Computed values

Q: What does WC give for the magnesium hafnium zirconium oxide Mg2HfZrO6 (P4/mmm)?
A: The atomic volume is 13.4 Å³ per atom.

Task: estimate the r2SCAN result for the strontium titanium ruthenium oxide Sr2TiRuO6 (P4/mmm) (+2.4% biaxial strain in the (100) plane).
Answer: magnetic moment 0.20 Bohr magnetons per atom